Calculated properties

Compound  Space group  Case  Theory  Remark  Result
LaGaSbBi  P21  -  DFT-PBEsol  -  calculated energy gap between occupied and unoccupied states 0.000 eV
KTeOF3  P21  In substituting for Te, 12.5% In  DFT-HSE06  -  calculated energy gap between occupied and unoccupied states 3.476 eV; net spin magnetization integrated over the cell 1 μB; largest single-site spin moment (m_max) 0.882 μB
MnRh6Ta  P4/mmm, tetragonal  tantalum-site hafnium (HfTa), 1 in 4  DFT-r2SCAN  -  DOS within ~0.4 eV of E_F 0.918 states/eV per atom; spin polarization near the Fermi level 13.63 %; net spin magnetization integrated over the cell 14.45 μB; largest single-site spin moment (m_max) 3.927 μB
Rh2AgSi  P4/mmm  (110) surface, 4.0 Å film  DFT-HSE06  -  calculated band gap 0.0 eV
AsBaCdF(100) surface  P4/nmm, tetragonal  10.9 Å film  DFT-HSE06  -  calculated band gap 1.5 eV
spinel Ga2O4Zn  Fd-3m, cubic  gallium-site rhenium (ReGa), 6.25% Re  mBEEF  -  net spin magnetization integrated over the cell 2.073 μB; largest single-site spin moment (m_max) 1.804 μB
AlMn(101) surface  P4/mmm, tetragonal  12.8 Å film  PET-OMat-S (machine-learned potential)  -  surface formation energy 1.7 J/m^2
Hf5Te4  I4/m  Mo substituting for Hf (12-fold site), 20% Mo  DFT-r2SCAN  -  DOS within ~0.4 eV of E_F 0.455 states/eV per atom
Co4Cu(101) surface  I4/m, tetragonal  8.9 Å film  DFT-HSE06  doubtful: the cells may be in different spin or electronic states, so their differences needn't come from the stated change  net spin moment 1.5 Bohr magnetons per atom
CuN2P  I-42d, tetragonal  nitrogen-site selenium (SeN), 1 in 20  r²SCAN+rVV10  -  net spin magnetization integrated over the cell 1 μB; largest single-site spin moment (m_max) 0.207 μB
AuCo2Hf2(100) surface  P4/mbm, tetragonal  3.5 Å film  DFT-r2SCAN  -  avg. NN distance r_NN 2.607 Å; extent of the slab's atomic coordinates along the surface normal 2.161 Å; min. internuclear distance 2.538 Å
Al2C3Th2  Pnnm, orthorhombic  -  DFT-r2SCAN  -  DOS within ~0.4 eV of E_F 0.132 states/eV per atom
BaMgS4Si  P21/m, monoclinic  neutral magnesium vacancy defect (VMg), 28-atom cell, from the pure elements  GAM  -  formation energy E_f 2.5 eV
HfS6Se2Zr3  Cm, monoclinic  -  r²SCAN+D3(BJ)  -  enthalpy of formation -1.8 eV per atom
In3Ir2TiZr2  Amm2, orthorhombic  zirconium-site tantalum (TaZr), 1 in 6  HSE12s  -  DOS within ~0.4 eV of E_F 0.328 states/eV per atom
BrNb24Te7  Cmmm, orthorhombic  far pair  r²SCAN+SOC  -  DOS within ~0.4 eV of E_F 0.539 states/eV per atom